Task: estimate the PET-OMAD-S (machine-learned potential) result for the neutral gallium vacancy (site 3 of 4) in Ga8NAs7 in R3, rhombohedral (32-atom cell, μi = μi(pure element)).
Answer: formation energy 1.5 eV

Q: What does MACE-MPA-0 (machine-learned potential) give for neutral interstitial magnesium in MgAg5Zn in P4/mmm, tetragonal (28-atom cell, μi = μi(pure element))?
A: The formation energy is -0.9 eV.